Formula	Symmetry	Functional	Result
Au5Ba12Ir2	C2/m	r2SCAN meta-GGA	n(Ba 5p) per atom summed over filled states 6.0; occupied Ba 5p band center relative to the Fermi level -14.30 eV; n(Ir 5d) per atom summed over filled states 8.9; occupied Ir 5d band center relative to the Fermi level -1.94 eV; n(Au 5d) per atom summed over filled states 9.9; occupied Au 5d band center relative to the Fermi level -4.67 eV
BiSe4Sr3	I4/mmm	r2SCAN+rVV10	n(Bi 6s) per atom summed over filled states 2.0; occupied Bi 6s band center relative to the Fermi level -11.53 eV; n(Bi 6p) per atom summed over filled states 2.7; n(Se 4p) per atom summed over filled states 5.2; occupied Se 4p band center relative to the Fermi level -3.70 eV
Au2NiSn4	R-3m	r2SCAN meta-GGA	n(Ni 3d) per atom summed over filled states 8.9; occupied Ni 3d band center relative to the Fermi level -1.86 eV; n(Au 5d) per atom summed over filled states 9.6; occupied Au 5d band center relative to the Fermi level -5.42 eV; n(Sn 5s) per atom summed over filled states 1.6; occupied Sn 5s band center relative to the Fermi level -7.29 eV
Br3GaLa3	Pm-3m	r2SCAN+rVV10	n(La 5d) per atom summed over filled states 2.0; occupied La 5d band center relative to the Fermi level -2.73 eV; n(La 4f) per atom summed over filled states 0.1; occupied La 4f band center relative to the Fermi level -2.61 eV; n(Ga 4s) per atom summed over filled states 1.2; occupied Ga 4s band center relative to the Fermi level -5.84 eV
Al2EuPdPt	P4/nmm	r2SCAN meta-GGA	n(Pt 5d) per atom summed over filled states 9.0; occupied Pt 5d band center relative to the Fermi level -3.89 eV; n(Al 3p) per atom summed over filled states 2.0; occupied Al 3p band center relative to the Fermi level -3.19 eV
CaLaPdZn	Amm2	r2SCAN meta-GGA	n(La 5d) per atom summed over filled states 2.4; occupied La 5d band center relative to the Fermi level -1.83 eV; n(La 4f) per atom summed over filled states 0.2; occupied La 4f band center relative to the Fermi level -1.81 eV; n(Pd 4d) per atom summed over filled states 9.4; occupied Pd 4d band center relative to the Fermi level -3.33 eV
K2NiSb2	Cmcm	r2SCAN+rVV10	n(K 3p) per atom summed over filled states 6.0; mean energy of the filled potassium 3p states measured from the valence band edge -15.13 eV; n(Ni 3d) per atom summed over filled states 9.0; mean energy of the filled nickel 3d states measured from the valence band edge -1.23 eV; n(Sb 5s) per atom summed over filled states 1.7; mean energy of the filled antimony 5s states measured from the valence band edge -9.22 eV
AgLa2Pd3Zn4	P-4m2	r2SCAN meta-GGA	n(La 5d) per atom summed over filled states 2.3; occupied La 5d band center relative to the Fermi level -2.33 eV; n(La 4f) per atom summed over filled states 0.2; occupied La 4f band center relative to the Fermi level -1.86 eV; n(Pd 4d) per atom summed over filled states 9.5; occupied Pd 4d band center relative to the Fermi level -3.21 eV
AgAu4Zn10	R-3m	r2SCAN meta-GGA	n(Ag 4d) per atom summed over filled states 9.9; occupied Ag 4d band center relative to the Fermi level -5.49 eV; n(Au 5d) per atom summed over filled states 9.8; occupied Au 5d band center relative to the Fermi level -5.20 eV; n(Zn 3d) per atom summed over filled states 10; occupied Zn 3d band center relative to the Fermi level -7.51 eV
AlCuNiTa	F-43m	r2SCAN meta-GGA	n(Al 3p) per atom summed over filled states 2.7; occupied Al 3p band center relative to the Fermi level -4.13 eV
C12H11N5O2S	Pc	r2SCAN+rVV10	n(C 2p) per atom summed over filled states 2.7; mean energy of the filled carbon 2p states measured from the valence band edge -5.36 eV; n(H 1s) per atom summed over filled states 0.6; mean energy of the filled hydrogen 1s states measured from the valence band edge -6.64 eV; n(O 2p) per atom summed over filled states 4.4; mean energy of the filled oxygen 2p states measured from the valence band edge -4.11 eV
CrOSe2U	C2/m	r2SCAN meta-GGA	n(O 2p) per atom summed over filled states 4.7; occupied O 2p band center relative to the Fermi level -5.56 eV; n(Se 4p) per atom summed over filled states 4.5; occupied Se 4p band center relative to the Fermi level -3.80 eV
CoCl2·4H2O	P2_1/c	r2SCAN+U+rVV10	n(Cl 3p) per atom summed over filled states 5.6; mean energy of the filled chlorine 3p states measured from the valence band edge -1.42 eV
CaCo5Zn7	Imm2	r2SCAN meta-GGA	n(Co 3d) per atom summed over filled states 7.9; occupied Co 3d band center relative to the Fermi level -2.29 eV; n(Zn 3d) per atom summed over filled states 10; occupied Zn 3d band center relative to the Fermi level -7.49 eV
BiCoFeO5	Pbam	r2SCAN+U	n(Fe 3d) per atom summed over filled states 5.7; occupied Fe 3d band center relative to the Fermi level -5.77 eV; n(O 2p) per atom summed over filled states 5.0; occupied O 2p band center relative to the Fermi level -3.40 eV
Cl2LuS2Sc	Pmm2	r2SCAN+rVV10	n(Cl 3p) per atom summed over filled states 5.4; mean energy of the filled chlorine 3p states measured from the valence band edge -2.72 eV
CeCl6InSr	P-31c	r2SCAN+U	n(Ce 5d) per atom summed over filled states 1.5; n(Ce 4f) per atom summed over filled states 1.2; mean energy of the filled cerium 4f states measured from the valence band edge -0.22 eV; n(In 5s) per atom summed over filled states 2.0; mean energy of the filled indium 5s states measured from the valence band edge -2.36 eV; n(In 5p) per atom summed over filled states 0.6
tin(II) carbonate (SnCO3)	Pnma	r2SCAN+rVV10	n(Sn 5s) per atom summed over filled states 1.8; mean energy of the filled tin 5s states measured from the valence band edge -3.35 eV; n(Sn 5p) per atom summed over filled states 1.0; mean energy of the filled tin 5p states measured from the valence band edge -3.39 eV; n(C 2p) per atom summed over filled states 1.4; mean energy of the filled carbon 2p states measured from the valence band edge -6.75 eV
FeY	R-3m	r2SCAN+rVV10	n(Y 4d) per atom summed over filled states 2.1; occupied Y 4d band center relative to the Fermi level -1.61 eV; n(Fe 3d) per atom summed over filled states 6.9; occupied Fe 3d band center relative to the Fermi level -2.04 eV
AgCoLa4	P2_1/m	r2SCAN meta-GGA	n(La 5d) per atom summed over filled states 2.3; occupied La 5d band center relative to the Fermi level -1.32 eV; n(La 4f) per atom summed over filled states 0.1; occupied La 4f band center relative to the Fermi level -1.16 eV; n(Co 3d) per atom summed over filled states 7.9; occupied Co 3d band center relative to the Fermi level -1.61 eV
C44H22F4N4	P-1	r2SCAN+rVV10	n(F 2p) per atom summed over filled states 5.0; mean energy of the filled fluorine 2p states measured from the valence band edge -7.03 eV
Au2Ba2Mg	Ibam	r2SCAN meta-GGA	n(Ba 5p) per atom summed over filled states 6.0; occupied Ba 5p band center relative to the Fermi level -14.35 eV; n(Au 5d) per atom summed over filled states 9.9; occupied Au 5d band center relative to the Fermi level -4.80 eV
CaFeMnP2	I-4m2	r2SCAN meta-GGA	n(Mn 3d) per atom summed over filled states 5.8; occupied Mn 3d band center relative to the Fermi level -3.25 eV; n(Fe 3d) per atom summed over filled states 6.9; occupied Fe 3d band center relative to the Fermi level -2.64 eV; n(P 3p) per atom summed over filled states 4.2; occupied P 3p band center relative to the Fermi level -4.17 eV
C21H12OS2	P2/c	r2SCAN+rVV10	n(C 2p) per atom summed over filled states 2.7; mean energy of the filled carbon 2p states measured from the valence band edge -5.53 eV; n(H 1s) per atom summed over filled states 0.7; mean energy of the filled hydrogen 1s states measured from the valence band edge -6.71 eV; n(O 2p) per atom summed over filled states 4.5; mean energy of the filled oxygen 2p states measured from the valence band edge -4.68 eV
La2N3Zn2	C2/m	r2SCAN meta-GGA	n(La 5d) per atom summed over filled states 1.6; occupied La 5d band center relative to the Fermi level -2.81 eV; n(La 4f) per atom summed over filled states 0.2; occupied La 4f band center relative to the Fermi level -1.84 eV; n(Zn 3d) per atom summed over filled states 9.9; occupied Zn 3d band center relative to the Fermi level -6.97 eV
N3H13S2O8	C2/c	r2SCAN+rVV10	n(N 2p) per atom summed over filled states 4.2; mean energy of the filled nitrogen 2p states measured from the valence band edge -6.66 eV; n(H 1s) per atom summed over filled states 0.5; mean energy of the filled hydrogen 1s states measured from the valence band edge -6.89 eV; n(S 3p) per atom summed over filled states 1.2; mean energy of the filled sulfur 3p states measured from the valence band edge -5.67 eV
CuPb3Y5	P6_3/mcm	r2SCAN meta-GGA	n(Y 4d) per atom summed over filled states 2.0; occupied Y 4d band center relative to the Fermi level -1.84 eV; n(Cu 3d) per atom summed over filled states 9.7; occupied Cu 3d band center relative to the Fermi level -3.34 eV; n(Pb 6s) per atom summed over filled states 1.5; occupied Pb 6s band center relative to the Fermi level -8.90 eV
Th3MoN6	Cmc21	r2SCAN meta-GGA	n(Th 6d) per atom summed over filled states 1.7; mean energy of the filled thorium 6d states measured from the valence band edge -2.58 eV; n(Th 5f) per atom summed over filled states 0.6; mean energy of the filled thorium 5f states measured from the valence band edge -1.36 eV; n(Mo 4d) per atom summed over filled states 3.8; mean energy of the filled molybdenum 4d states measured from the valence band edge -3.76 eV
FeNbPt4	C2/m	r2SCAN meta-GGA	n(Nb 4d) per atom summed over filled states 4.1; occupied Nb 4d band center relative to the Fermi level -3.28 eV; n(Fe 3d) per atom summed over filled states 6.5; occupied Fe 3d band center relative to the Fermi level -3.34 eV; n(Pt 5d) per atom summed over filled states 8.9; occupied Pt 5d band center relative to the Fermi level -3.64 eV
Ce2O2S	P-3m1	r2SCAN meta-GGA	n(S 3p) per atom summed over filled states 4.7; mean energy of the filled sulfur 3p states measured from the valence band edge -3.83 eV
Ni3Sb4Zr3	I-43d	r2SCAN meta-GGA	n(Zr 4d) per atom summed over filled states 3.1; mean energy of the filled zirconium 4d states measured from the valence band edge -2.39 eV; n(Ni 3d) per atom summed over filled states 8.9; mean energy of the filled nickel 3d states measured from the valence band edge -2.12 eV; n(Sb 5s) per atom summed over filled states 1.6; mean energy of the filled antimony 5s states measured from the valence band edge -9.87 eV
La3Ir2Pd2Ge4	Immm	r2SCAN meta-GGA	n(Pd 4d) per atom summed over filled states 9.2; occupied Pd 4d band center relative to the Fermi level -3.45 eV; n(Ge 4s) per atom summed over filled states 1.3; occupied Ge 4s band center relative to the Fermi level -9.05 eV; n(Ge 4p) per atom summed over filled states 2.9; occupied Ge 4p band center relative to the Fermi level -3.14 eV